First-principles data

According to RPBE//rev-vdW-DF2, MoO₂(C₂H₄)F* dissociation into MoO₂F* and C₂H₄* on Mo(110) has an activation barrier relative to the adsorbed reactant of 0.42 eV.